Calculated properties

Within r²SCAN, Al11NO15 (space group P1) is found to have a modulus of rigidity (G) of 128 GPa and a Young's modulus (Y) of 322 GPa.